Computed values

| compound | symmetry | system | method | remark | substitutional energy [eV] |
|---|---|---|---|---|---|
| Bi2S2Se | - | I substituting for Se in a sheet, 1 in 7 | DFT (PBEsol) | - | 0.7 |
| awaruite (Ni₃Fe) | - | Pt_Ni, 1 in 24 | PET-OMat-S (machine-learned potential) | - | -0.3 |
| Ge7S2SeTe4 | Cm | Bi substituting for Te (site 4 of 4), 1 in 12 | PET-OMAD-S (machine-learned potential) | doubtful: the cells may differ in a second way, such as a distortion that only some of them made, so their differences needn't come from the stated change | 1.1 |
| orthorhombic LaPdSn | Pnma, No. 62 | Zr_La, 1 in 8 | HSE06 hybrid DFT | - | 1.1 |
| B2 NiMn | - | Pt_Mn, 1 in 16 | r2SCAN meta-GGA | - | 0.1 |
| Mg2Cd2S3Te | P3m1 | Se substituting for Te, 1 in 4 | r2SCAN+rVV10 | - | -0.8 |
| tetragonal K₂Li₂SSe | P4mm, No. 99 | As_S, 1 in 4 | HSE06 hybrid DFT | - | 3.0 |
| tetragonal Ta₂Pt | I4/mcm, No. 140 | Hf_Ta, 1 in 16 | r2SCAN meta-GGA | - | -0.5 |